According to r²SCAN on HSE06 geometries, a silver-on-magnesium substitution (Ag_Mg) in MgO (magnesia) (charge 0, spin 1/2, about D4h symmetry, nucleus: Mg with 6 O at 1.99 to 2.12 Å, 4.25 Å from the atom with the most spin, mean of 4 alike) has a ²⁵Mg nuclear quadrupole coupling constant of -5.87 MHz and a net spin within the atom's Voronoi cell of 0.002 electrons.